First-principles data

Formula  Symmetry  Case  Functional  Remark  Result
Zn2SnSe4  I-4  In substituting for Sn, 1 in 5  DFT (PBEsol)  -  substitution energy 0.40 eV
ordered MgHfSb0.75As0.25  Amm2, #38  -  optB88-vdW  doubtful: it includes the strain energy of another functional's geometry  energy of mixing from MgHfSb and MgHfAs in the I4/mmm structure 12.52 meV/atom
MgBiS2Br  C2/m  (100) surface, 18.9 Å film  vdW-DF-C09  doubtful: it includes the strain energy of another functional's geometry  surface energy 0.65 J/m²
LaCuS2  P3m1  (11-20) surface, 8.1 Å film  DFT (PBEsol)  -  electron affinity 2.46 eV
ordered VTa0.5Nb0.5O4  Cmm2, #35  neutral vacancy on the vanadium sublattice (v_V) (site 2 of 2), 24-atom cell  DFT (r2SCAN)  -  density of states within about 0.4 eV of the Fermi level 0.097 states/eV per atom; spin polarisation near the Fermi level 99.78 %; net spin moment of the cell 3 μB; largest spin moment on one atom 1.174 μB
yttrium scandium indium nitride (Y3Sc3In2N8)  R-3m, #166  carbon-on-nitrogen substitution (C_N) (site 3 of 4), 1 in 24  hybrid DFT (HSE06)  doubtful  theoretical widest gap near the Fermi level 0.706 eV
magnesium aluminum boride (Mg3AlB8)  P6/mmm, #191  neutral boron on the aluminum site (B_Al), 48-atom cell  DFT (PBEsol)  -  density of states within about 0.4 eV of the Fermi level 0.203 states/eV per atom
hafnium titanium nitride (HfTiN)  P3m1, #156  sulfur-on-nitrogen substitution (S_N), 1 in 9  r²SCAN-L  doubtful: it includes the strain energy of another functional's geometry  substitution energy 1.49 eV
B1 ZnO  -  vanadium-on-zinc substitution, 6.25% V  optPBE-vdW  doubtful: the moment doesn't fit the electron count, so bands are partly filled on this k-mesh  net spin moment of the cell 2.594 μB; largest spin moment on one atom 2.310 μB
RbInBiH  R3m  neutral Bi-on-In antisite, 32-atom cell  DFT (r2SCAN)  doubtful: a label or description may not fit the structure that was computed  mean outward shift of the defect site's first shell of neighbours 0.100 Å
NiPtBi2O8  P2/m  neutral Ni-on-Bi antisite, 24-atom cell, from the pure elements  DFT (PBEsol)  doubtful  formation energy 2.27 eV
indium bismuth telluride (In2BiTe)  Cmcm, #63  (110) face, 9.1 Å film  DFT (PBEsol)  -  surface energy 0.27 J/m²
tungsten titanium carbide (WTi3C4)  I4/mmm, #139  (100) face, 8.6 Å film  HSE12s  -  theoretical band gap 0.00 eV
magnesium rhodium silicide (MgRhSi2)  Cmcm, #63  (010) face, 13.4 Å film  hybrid DFT (HSE06)  doubtful: it includes the strain energy of another functional's geometry  surface energy 1.27 J/m²
Ag-Al compound AgAl3  Pmmn, #59  (100) face, 7.3 Å film  OFR2  doubtful  density of states within about 0.2 eV of the Fermi level 0.256 states/eV per atom
NiPS  Pca21, #29  (110) face, 7.7 Å film  hybrid DFT (HSE06)  doubtful: it includes the strain energy of another functional's geometry  surface energy 0.70 J/m²
lithium calcium germanide (Li2CaGe)  Fm-3m, #225  neutral vacancy on the germanium sublattice (V_Ge), 64-atom cell  DFT (PBEsol)  -  density of states within about 0.4 eV of the Fermi level 0.252 states/eV per atom
Rh4Co6NiRu  P-1  -  DFT (r2SCAN)  doubtful  shear modulus (Hill average) 96.79 GPa; Young's modulus (Hill average) 253.5 GPa; energy of mixing from Rh2Co3Ni and Rh2Co3Ru in the C2/m structure 7.476 meV/atom; Poisson's ratio (Hill average) 0.309; longitudinal speed of sound in a polycrystal 5.799 km/s; transverse speed of sound in a polycrystal 3.046 km/s
BiCu2YO2Se2  P4mm, #99  phosphorus-on-selenium substitution (P_Se) (site 1 of 2), 1 in 8  hybrid DFT (HSE06)  doubtful  net spin moment of the cell 1 μB
scandium indium gallium nitride (Sc3In2GaN6)  Pm, #6  zirconium-on-scandium substitution (Zr_Sc) (site 3 of 3), 1 in 12  hybrid DFT (HSE06)  -  theoretical widest gap near the Fermi level 1.839 eV; theoretical gap between filled and empty levels 0.000 eV
lead oxide (PbO2)  Pnnm, #58  (001) face, 8.5 Å film  rev-vdW-DF2  doubtful: it includes the strain energy of another functional's geometry  surface energy 1.47 J/m²
Zr-Pt compound ZrPt8  I4/mmm, #139  -  DFT (r2SCAN)  -  formation energy -0.55 eV per atom
Y3IrNi2Al3  P-62m  -  r²SCAN+rVV10  -  volume 18.4 Å³ per atom
ytterbium iron germanide (YbFe2Ge2)  I4/mmm, #139  -  SOGGA  4f moments left out  density of states within about 0.4 eV of the Fermi level 0.805 states/eV per atom; spin polarisation near the Fermi level -48.65 %; largest spin moment on one atom 1.370 μB
iron silicide (FeSi2)  P4/mmm, #123  (101) face, 7.1 Å film  DFT (PBEsol)  -  surface energy 1.88 J/m²
U-Ni-Al compound U2Ni3Al  P63/mmc, #194  (10-10) face, 13.4 Å film  DFT (LDA)  -  magnetic moment 0.28 μB per atom
Ti-Ir-Zn compound TiIrZn2  P21/m, #11  -  SCAN+rVV10  doubtful: it includes the strain energy of another functional's geometry  formation energy -0.54 eV per atom
antifluorite CoLi6O4  -  nitrogen-on-oxygen substitution (N_O), 1 in 16  hybrid DFT (HSE06)  -  lattice constant a 6.501 Å; lattice constant c 4.621 Å; mean distance from the doped site to its 7 nearest neighbours 2.002 Å; change in volume per atom 0.282 %
Sc-Pt-Sn compound Sc2PtSn  P4/mmm, #123  (110) face, 4.6 Å film  DFT (PBEsol)  -  density of states within about 0.2 eV of the Fermi level 0.875 states/eV per atom
Cu-In-Sn compound Cu4In3Sn  Pmm2, #25  mercury-on-indium substitution (Hg_In) (site 2 of 3), 1 in 12  PET-OMAD-S (machine-learned potential)  -  substitution energy 0.25 eV
W2Mo7Pt3  Pm  Zr substituting for W (site 2 of 2), 1 in 4  r²SCAN+SOC  -  density of states within about 0.4 eV of the Fermi level 0.822 states/eV per atom
Bi2SO6  C2/c, #15  (001) face, 7.8 Å film  hybrid DFT (HSE06)  -  theoretical smallest direct gap 4.801 eV